When Pm-3m ThRh3(100) on F-43m ZnS(110) is calculated with r2SCAN+rVV10 with HSE06 band edges (remark: this method failed a lab check: a barrier's change between two metals on one substrate), the φBn is 1.58 eV and the φBp is 1.83 eV. When a film of LuPO4(100) on InN(10-10) is calculated with r2SCAN+rVV10, the work of separation W_sep is 0.813 J/m2, the shortest interfacial contact distance is 2.31 angstrom and the interfacial dipole is 0.176 eV. When the Mo-terminated tungsten carbide-structured MoC(0001)/Ru(0001) interface is calculated with r2SCAN+rVV10, the work of separation W_sep is 5.56 J/m2, the Wad (capped at 2γ_metal) is 5.56 J/m2, the contact angle is 44.4 ° and the interface spacing is 2.22 angstrom. We ran r2SCAN+rVV10 on a film of CaF2(111) on cubic ZnS(111)A, coincidence cell 2 and found that its shortest interfacial contact distance is 2.09 angstrom. We ran DFT-r2SCAN on Ta4NiP [I422, no. 97] and found that its B0 is 242 GPa. When ZrSi2(010)/BaS(100) is calculated with r2SCAN+rVV10 with HSE06 band edges (remark: this method failed a lab check: a barrier's change between two metals on one substrate), the φBn is 0.188 eV and the φBp is 2.88 eV. We ran r2SCAN+rVV10 on a film of hexagonal NbN(10-11) on TaN(10-11) (P-6m2), coincidence cell 2 and found that its work of separation W_sep is 5.71 J/m2, its shortest interfacial contact distance is 2.21 angstrom and its contact potential difference Φ(NbN) − Φ(TaN) is -0.616 eV. When amorphous SiO2/HfO2 with an oxide layer of 50% Ba and 50% Sm is calculated with DFT-r2SCAN (remark: a learned potential made the glass), the Vth change is -0.928 V, the thickness increase is 2.99 angstrom and the energy relative to the crystalline oxide, normalised per cation is -0.857 eV. We ran r2SCAN+rVV10 on Fm-3m Pt(100) on P21/c HfO2(10-1) (remark: this method failed a lab check: work of separation) and found that its work of separation W_sep is 1.62 J/m2. When a film of Rh(110) on ZnSnF6(01-12) is calculated with r2SCAN+rVV10, the shortest interfacial contact distance is 2.15 angstrom and the interfacial dipole is -1.30 eV. When a film of CeO2(111) on hexagonal BN(0001) is calculated with r2SCAN+rVV10, the work of separation W_sep is 0.365 J/m2, the shortest interfacial contact distance is 1.56 angstrom and the interfacial dipole is -0.674 eV. When monolayer arsenene on TiSe2 is calculated with r2SCAN+rVV10 with HSE06 band edges (remark: this method failed a lab check: a barrier's change between two contacts, against spectra), the φBn is 1.67 eV and the φBp is 0.432 eV. We ran r2SCAN+rVV10 on a film of Ti3InN(111) on AlN(10-10) and found that its shortest interfacial contact distance is 1.98 angstrom and its interfacial dipole is 1.03 eV. We ran r2SCAN+rVV10 on a film of SrHfO3(101) on tetragonal HfO2(001) and found that its work of separation W_sep is 1.81 J/m2, its shortest interfacial contact distance is 2.00 angstrom and its interfacial dipole is -0.766 eV. We ran r2SCAN+rVV10 on a film of cubic ZnS(110) on MgH2(110), coincidence cell 2 and found that its work of separation W_sep is 1.03 J/m2, its shortest interfacial contact distance is 1.59 angstrom and its interfacial dipole is 0.925 eV. When a Rh2Si/Si(110) Schottky contact is calculated with DFT-r2SCAN, the interfacial energy is 0.129 J/m2.